hydroxylated monoclinic ZrO₂ (-111) surface, 4.5 bridging OH/nm², with the reaction product of O-H* + MoOCl₄ → O-MoOCl₃* + HCl, reaction MoOCl3* + H2 → MoHOCl2* + HCl, supercell area 1.33 nm², p_gas = 10 Pa; transition-state theory on rev-vdW-DF2//r2SCAN+rVV10 (remark: not checked against measurements); log10(net TOF / s⁻¹) at 150 °C, without competing reactions: -11.5; log10(net TOF / s⁻¹) at 250 °C, without competing reactions: -8.8; log10(net TOF / s⁻¹) at 350 °C, without competing reactions: -7.0; log10(net TOF / s⁻¹) at 450 °C, without competing reactions: -5.7
OH-terminated amorphous SiO₂ (4.1 OH nm⁻²), reaction O-H* + RuCpEt(CO)2 → O-RuEt(CO)2* + CpH (RuCpEt(CO)2 = dicarbonyl(cyclopentadienyl)(ethyl)ruthenium) at a full inhibitor layer of bis(dimethylamino)dimethylsilane (bound by SiMe2(NMe2)2 + H* → SiC4H12N* + C2H7N; 2.1 per nm²), less one molecule per cell,, supercell area 1.45 nm², p_gas = 10 Pa; transition-state theory on HSE06-D3(BJ)//r2SCAN+rVV10 (remark: not checked against measurements; one patch of a glass that a learned potential made; the reference layer relaxed to a lower form; the slab has a lower form; with estimated vibrations); log10(net TOF / s⁻¹) at 150 °C, without competing reactions: -18.9; log10(net TOF / s⁻¹) at 250 °C, without competing reactions: -15.7; log10(net TOF / s⁻¹) at 350 °C, without competing reactions: -13.5
amorphous HfO2 with 6.7 OH per nm², reaction O-H* + GaMe3 → O-GaMe2* + CH4 (GaMe3 = trimethylgallium) at a full inhibitor layer of aniline (bound by aniline + OH* → C6H6N* + H2O; 4.2 per nm²), 1.19 nm² cell, gas at 10 Pa; transition-state theory on ωB97M-V//r2SCAN+rVV10 (remark: not checked against measurements; one patch of a glass that a learned potential made; with estimated vibrations); log10(net TOF / s⁻¹) at 150 °C, without competing reactions: -12.5; log10(net TOF / s⁻¹) at 250 °C, without competing reactions: -10.9; log10(net TOF / s⁻¹) at 350 °C, without competing reactions: -9.7
H-terminated 4H-SiC(0001) (one H per surface Si atom), reaction Ru(dmbd)(CO)3 → Ru(dmbd)(CO)2* + CO (Ru(dmbd)(CO)3 = tricarbonyl(2,3-dimethylbutadiene)ruthenium), supercell area 0.98 nm², p_gas = 10 Pa; transition-state theory on optB88-vdW//r2SCAN+rVV10 (remark: r2SCAN+rVV10 missed its lab check on sticking probabilities; on the hexagonally stacked one of this polytype's two terraces); log10(net TOF / s⁻¹) at 150 °C, without competing reactions: -12.9; log10(net TOF / s⁻¹) at 250 °C, without competing reactions: -10.4; log10(net TOF / s⁻¹) at 350 °C, without competing reactions: -8.7; log10(net TOF / s⁻¹) at 450 °C, without competing reactions: -7.5
clean Cu(110), reaction [C6H5N]H* + Hf(NMe2)4 → [C6H5N]Hf(NMe2)3* + HNMe2 (Hf(NMe2)4 = tetrakis(dimethylamido)hafnium) at a full inhibitor layer of aniline (bound by aniline → C6H6N* + ½ H2; 3.7 per nm²), less one molecule per cell,, supercell area 1.08 nm², p_gas = 10 Pa; transition-state theory on optB88-vdW//r2SCAN+rVV10 (remark: not checked against measurements; with estimated vibrations); log10(net TOF / s⁻¹) at 150 °C, without competing reactions: 1.5; log10(net TOF / s⁻¹) at 250 °C, without competing reactions: 0.2; log10(net TOF / s⁻¹) at 350 °C, without competing reactions: -0.7
clean Ru(0001), reaction C3H8ClSi* → CH2* + C2H6ClSi* at a full inhibitor layer of chlorotrimethylsilane (bound by SiMe3Cl → SiC3H8Cl* + ½ H2; 2.5 per nm²), surface cell area 1.57 nm²; transition-state theory on rev-vdW-DF2//r2SCAN+rVV10 (remark: r2SCAN+rVV10 missed its lab check on layers' densities and losses; faster ways of decomposing weren't searched; some of the layer's molecules broke further as it was packed; the product can fall back, so it assumes a further step that takes 1 s; the products may lie far above their lowest places; with estimated vibrations); log10(net TOF / s⁻¹) at 150 °C, without competing reactions: 3.0; log10(net TOF / s⁻¹) at 250 °C, without competing reactions: 2.2; log10(net TOF / s⁻¹) at 350 °C, without competing reactions: 1.7; log10(net TOF / s⁻¹) at 450 °C, without competing reactions: 1.3
bare amorphous Al2O3, reaction Ru(tmm)(CO)3 → RuC7H6O3* (in which its C bonds to the surface's O; Ru(tmm)(CO)3 = tricarbonyl(trimethylenemethane)ruthenium), 1.11 nm² cell, gas at 10 Pa; transition-state theory on optB88-vdW//r2SCAN+rVV10 (remark: r2SCAN+rVV10 missed its lab check on sticking probabilities; one patch of a glass that a learned potential made; the adsorbed molecule has a nearly broken bond; the product can fall back, so it assumes a further step that takes 1 s; with estimated vibrations); log10(net TOF / s⁻¹) at 150 °C, without competing reactions: -4.6; log10(net TOF / s⁻¹) at 250 °C, without competing reactions: -5.0; log10(net TOF / s⁻¹) at 350 °C, without competing reactions: -6.5; log10(net TOF / s⁻¹) at 450 °C, without competing reactions: -7.6
clean W(110), reaction C4H11OSi* → CH3* + C3H8OSi* at a full inhibitor layer of methoxytrimethylsilane (bound by SiMe3(OMe) → SiC4H11O* + ½ H2; 2.7 per nm²), surface cell area 1.48 nm²; transition-state theory on rev-vdW-DF2//r2SCAN+rVV10 (remark: r2SCAN+rVV10 missed its lab check on layers' densities and losses; other bonds change too; some of the layer's molecules broke further as it was packed; the products may lie far above their lowest places; with estimated vibrations); log10(net TOF / s⁻¹) at 150 °C, without competing reactions: 1.4; log10(net TOF / s⁻¹) at 250 °C, without competing reactions: 3.6; log10(net TOF / s⁻¹) at 350 °C, without competing reactions: 5.1; log10(net TOF / s⁻¹) at 450 °C, without competing reactions: 6.2
Mo(110) surface covered by half a monolayer of oxygen on triply coordinated sites in a (2×1) pattern, reaction [C6H5N]H* + Hf(NMe2)4 → [C6H5N]Hf(NMe2)3* + HNMe2 (Hf(NMe2)4 = tetrakis(dimethylamido)hafnium) at a full inhibitor layer of aniline (bound by aniline → C6H6N* + ½ H2; 3.9 per nm²), less one molecule per cell,, supercell area 1.82 nm², p_gas = 10 Pa; transition-state theory on optB88-vdW//r2SCAN+rVV10 (remark: not checked against measurements; from a constrained structure, not a true saddle; with estimated vibrations); log10(net TOF / s⁻¹) at 150 °C, without competing reactions: -17.0; log10(net TOF / s⁻¹) at 250 °C, without competing reactions: -15.2; log10(net TOF / s⁻¹) at 350 °C, without competing reactions: -13.9
amorphous Si3N4 with 4.3 NH2 and 4.3 NH per nm², carrying the product of N-H* + Ru(EtCp)(NC4H4) → N-Ru(EtCp)* + pyrrole, reaction Ru(EtCp)* + H2 → RuH(EtCp)* + H* (with that H on an atom that held the fragment), 1.16 nm² cell, gas at 10 Pa; transition-state theory on ωB97M-V//r2SCAN+rVV10 (remark: not checked against measurements; a higher saddle may lie on the way; a lower path may exist; its edge-sharing tetrahedra may be unusually reactive; one patch of a glass that a learned potential made; the precursor's own reaction is doubtful; the product can fall back, so it assumes a further step that takes 1 s; the slab has a lower form); log10(net TOF / s⁻¹) at 150 °C, without competing reactions: -8.3; log10(net TOF / s⁻¹) at 250 °C, without competing reactions: -8.8; log10(net TOF / s⁻¹) at 350 °C, without competing reactions: -9.1; log10(net TOF / s⁻¹) at 450 °C, without competing reactions: -9.4
bare TiN(100), reaction MoCl5 → MoCl4* + Cl* at a full inhibitor layer of acetone (bound by acetone → C3H5O* + ½ H2; 3.4 per nm²), less one molecule per cell,, 1.78 nm² cell, gas at 10 Pa; transition-state theory on optB88-vdW//r2SCAN+rVV10 (remark: not checked against measurements; from a constrained structure, not a true saddle; the product can fall back, so it assumes a further step that takes 1 s; with estimated vibrations); log10(net TOF / s⁻¹) at 250 °C, without competing reactions: -6.6; log10(net TOF / s⁻¹) at 400 °C, without competing reactions: -5.0; log10(net TOF / s⁻¹) at 550 °C, without competing reactions: -4.0
amorphous WO3 with 4.1 OH per nm² (a model of tungsten's native oxide), carrying the product of O-H* + Ru(dmbd)(CO)3 → O-Ru(CO)3(dmbd·H)*, reaction Ru(CO)3(dmbd·H)* + H2 → RuH(CO)3(dmbd·H)* + H* (with that H on an atom that held the fragment), supercell area 1.46 nm², p_gas = 10 Pa; transition-state theory on HSE06-D3(BJ)//r2SCAN+rVV10 (remark: not checked against measurements; a by-product's leaving isn't counted; a product has no bond to the surface, and might desorb; an unconfirmed saddle; one patch of a glass that a learned potential made; other bonds change too; the product can fall back, so it assumes a further step that takes 1 s; with estimated vibrations); log10(net TOF / s⁻¹) at 150 °C, without competing reactions: -9.2; log10(net TOF / s⁻¹) at 250 °C, without competing reactions: -7.6; log10(net TOF / s⁻¹) at 350 °C, without competing reactions: -8.0; log10(net TOF / s⁻¹) at 450 °C, without competing reactions: -8.3
wurtzite CoO(0001) with 5.7 bridging OH per nm² (a model of cobalt's native oxide), carrying the product of MoO2Cl2 → MoO2Cl* + Cl*, reaction MoO2Cl* + H2 → MoHOCl(OH)*, supercell area 1.40 nm², p_gas = 10 Pa; transition-state theory on HSE06-D3(BJ)//r2SCAN+rVV10 (remark: not checked against measurements; other bonds change too; the product can fall back, so it assumes a further step that takes 1 s; with estimated vibrations); log10(net TOF / s⁻¹) at 150 °C, without competing reactions: -21.0; log10(net TOF / s⁻¹) at 250 °C, without competing reactions: -16.6; log10(net TOF / s⁻¹) at 350 °C, without competing reactions: -15.3; log10(net TOF / s⁻¹) at 450 °C, without competing reactions: -14.8
a-MoO₃ surface (4.1 OH nm⁻²) representing the native oxide of molybdenum, reaction [C5H4N]H* + MoO2Cl2 → [C5H4N]MoO2Cl* + HCl at a full inhibitor layer of pyridine (bound by pyridine → C5H4N* + H*; 2.0 per nm²), supercell area 1.46 nm², p_gas = 10 Pa; transition-state theory on HSE06-D3(BJ)//r2SCAN+rVV10 (remark: not checked against measurements; a structure isn't fully relaxed; from a constrained structure, not a true saddle; its electronic state is in doubt; one patch of a glass that a learned potential made; with estimated vibrations); log10(net TOF / s⁻¹) at 250 °C, without competing reactions: 0.8; log10(net TOF / s⁻¹) at 400 °C, without competing reactions: 1.1; log10(net TOF / s⁻¹) at 550 °C, without competing reactions: 0.9
OH- and H-passivated Si(100)-(2×1) with one of each on every dimer and the OH groups lined up on a single side of the row, reaction Si-H* + Hf(NEtMe)4 → Si-Hf(NEtMe)3* + HNEtMe (Hf(NEtMe)4 = tetrakis(ethylmethylamido)hafnium), supercell area 1.18 nm², p_gas = 10 Pa; transition-state theory on rev-vdW-DF2//r2SCAN+rVV10 (remark: this method missed its lab check on sticking probabilities; crowded by its periodic images; with estimated vibrations); log10(net TOF / s⁻¹) at 150 °C, without competing reactions: -3.8; log10(net TOF / s⁻¹) at 250 °C, without competing reactions: -4.1; log10(net TOF / s⁻¹) at 350 °C, without competing reactions: -4.3; log10(net TOF / s⁻¹) at 450 °C, without competing reactions: -4.4
bare WC(0001), W termination, reaction [C6H5N]H* + HfCl4 → [C6H5N]HfCl3* + HCl at a full inhibitor layer of aniline (bound by aniline → C6H6N* + ½ H2; 3.4 per nm²), supercell area 0.88 nm², p_gas = 10 Pa; transition-state theory on optB88-vdW//r2SCAN+rVV10 (remark: not checked against measurements; from a constrained structure, not a true saddle; the layer has a lower form; the products lie above the transition state; with estimated vibrations); log10(net TOF / s⁻¹) at 150 °C, without competing reactions: -4.8; log10(net TOF / s⁻¹) at 250 °C, without competing reactions: -4.0; log10(net TOF / s⁻¹) at 350 °C, without competing reactions: -3.4